With rev-vdW-DF2, we obtain for Ba2Al2GeSi (space group Pmm2) a total magnetic moment per atom of 0.00 Bohr magnetons per atom. With r²SCAN, we obtain for Na2SbH (space group Cmcm) a total magnetic moment per atom of 0.00 Bohr magnetons per atom. Calculations on LiCoAl2O5 (space group P2/m, no. 10) with r²SCAN+U yield a total magnetic moment per atom of 0.00 Bohr magnetons per atom. Calculations on Zr2AlN MAX phase with r²SCAN yield a total magnetic moment per atom of 0.00 Bohr magnetons per atom. With r²SCAN, we obtain for AlHfF7 (space group Cmme, no. 67) a total magnetic moment per atom of 0.00 Bohr magnetons per atom. Calculations on KMg4BiAs2 (space group P4/mmm, no. 123) with r²SCAN yield a total magnetic moment per atom of 0.00 Bohr magnetons per atom. Calculations on TiMoH4 (space group R-3m, no. 166) with r²SCAN yield a total magnetic moment per atom of 0.00 Bohr magnetons per atom. With r²SCAN+rVV10, we obtain for Tl2CuNbTe4 (space group C2, no. 5) a total magnetic moment per atom of 0.00 Bohr magnetons per atom. Calculations on Mg2ZnTeO6 (space group Ibca, no. 73) with r²SCAN yield a total magnetic moment per atom of 0.00 Bohr magnetons per atom. With r²SCAN+rVV10, we obtain for chalcopyrite zinc silicon arsenide a total magnetic moment per atom of 0.00 Bohr magnetons per atom. With r²SCAN, we obtain for GeP4Br4 (space group F-43m, no. 216) a total magnetic moment per atom of 0.00 Bohr magnetons per atom. With r²SCAN, we obtain for ZrTl (space group P4/mmm, no. 123) a total magnetic moment per atom of 0.00 Bohr magnetons per atom. With r²SCAN+rVV10, we obtain for BaHfTe4 (space group C2/m, no. 12) a total magnetic moment per atom of 0.00 Bohr magnetons per atom. With r²SCAN, we obtain for Pt2AlTaO8 (space group Immm, no. 71) a total magnetic moment per atom of 0.00 Bohr magnetons per atom. With r²SCAN, we obtain for YLF (space group P4/nbm, no. 125) a total magnetic moment per atom of 0.00 Bohr magnetons per atom. Calculations on La2Ge (space group I4/mcm, no. 140) with PBE yield a total magnetic moment per atom of 0.34 Bohr magnetons per atom. Calculations on LaHg4In4Pb8 (space group I4/m) with r²SCAN yield a total magnetic moment per atom of 0.00 Bohr magnetons per atom. With r²SCAN, we obtain for BaPo2 (space group P4_2/mnm, no. 136) a total magnetic moment per atom of 0.00 Bohr magnetons per atom. With r²SCAN+D4, we obtain for hydrogen cyanide (space group Imm2, no. 44) a total magnetic moment per atom of 0.00 Bohr magnetons per atom. With LDA, we obtain for LaRhGe (space group Pnma, no. 62) a total magnetic moment per atom of 0.00 Bohr magnetons per atom. Calculations on Hf2Ta4Pd (space group I4/mmm, no. 139) with r²SCAN yield a total magnetic moment per atom of 0.00 Bohr magnetons per atom. With r²SCAN+rVV10, we obtain for Th3Pa2Sb4 (space group P6_3/mcm, no. 193) (remark: the magnetic order is undecided) a total magnetic moment per atom of 0.00 Bohr magnetons per atom. Calculations on CsDySiS4 (space group P212121) with r²SCAN (remark: 4f moments left out) yield a total magnetic moment per atom of 0.00 Bohr magnetons per atom. Calculations on lead zinc tungstate (space group R3, no. 146) with r²SCAN yield a total magnetic moment per atom of 0.00 Bohr magnetons per atom.